Computed values

Crystal; Symmetry; Method; Result
TbDyO₂Se; #156; r2SCAN shifted to the HSE06 gap; "no(589 nm) 2.31; n (E ∥ c, λ = 589 nm) 2.34"
CuMnGaS3; Cm; r2SCAN shifted to the HSE06 gap; "refractive index at 589 nm nearly normal to the bc plane 2.76; refractive index at 589 nm in a direction 45° from the b axis 2.81; index of refraction at 589 nm for light polarized 45° from the c-axis 2.82"
KYPuCl₆; #163; r2SCAN+rVV10 shifted to the HSE06 gap; "no(589 nm) 1.53; n (E ∥ c, λ = 589 nm) 1.68"
Rb2U3O8(IO3)4; P-1; r2SCAN shifted to the HSE06 gap; "refractive index at 589 nm nearly normal to the ab plane 1.84; refractive index at 589 nm in a direction 33° from the b axis 1.97; refractive index for 589 nm light polarised at an angle of 35° to the a-axis 2.00"
La₄Rh₄O₁₁; #6; r2SCAN shifted to the HSE06 gap; "real part of the refractive index for E ∥ b at 589 nm 2.23; index of refraction at 589 nm for light polarized 36° from the c-axis 3.18; refractive index for 589 nm light polarised at an angle of 36° to the a-axis 3.31"
Zn₃Sn₂O₇; #36; r2SCAN shifted to the HSE06 gap; "n (E ∥ a, λ = 589 nm) 2.05; real part of the refractive index for E ∥ b at 589 nm 2.04; n (E ∥ c, λ = 589 nm) 2.06"
C₁₆H₁₆I₂O₁₄Zn₂; #5; r2SCAN+rVV10 shifted to the HSE06 gap; "refractive index for 589 nm light polarised at an angle of 15° to the a-axis 1.72; real part of the refractive index for E ∥ b at 589 nm 1.80; index of refraction at 589 nm for light polarized 24° from the c-axis 1.88"
C₁₆H₃₀NiO₆; #2; r2SCAN+rVV10 shifted to the HSE06 gap; "refractive index for 589 nm light polarised at an angle of 48° to the a-axis 1.54; index of refraction at 589 nm for light polarized 45° from the c-axis 1.70; refractive index for 589 nm light polarised at an angle of 43° to the a-axis 1.77"